First-principles data

Formula; Symmetry; Case; Method; Result
HfZrO4; Pc; vacancy of Hf next to interstitial H, polar orthorhombic phase, Hf and Zr in alternate (001) planes, charge -3, C1 symmetry; RPBE at r²SCAN's lattice; "H–O bond length at the defect 0.972 angstrom; H···O distance from the defect H atom to the nearest acceptor it points toward 2.354 angstrom"
low quartz (silica); -; C at the Si position paired with an interstitial H atom, charge +1, C1 symmetry; HSE06 at r²SCAN's lattice; "H–O bond length at the defect 0.965 angstrom; H···O distance from the defect H atom to the nearest acceptor it points toward 2.188 angstrom; ⟨d(C–O)⟩ over 3 O neighbors of the defect C 1.274 angstrom"
HfO2; Pca21; interstitial H, charge +1, C1 symmetry; HSE06 at r²SCAN's lattice; "H–O bond length at the defect 0.970 angstrom; H···O distance from the defect H atom to the nearest acceptor it points toward 1.969 angstrom"
InGaZnO4 (IGZO); #10; interstitial H atom paired with the O self-interstitial, Ga and Zn ordered in rows, charge +1, C1 symmetry; r²SCAN; "H–O bond length at the defect 0.990 angstrom; H···O distance from the defect H atom to the nearest acceptor it points toward 1.744 angstrom; bond length r(O–O) in the defect center 1.449 angstrom; net spin magnetic moment 0 Bohr magnetons"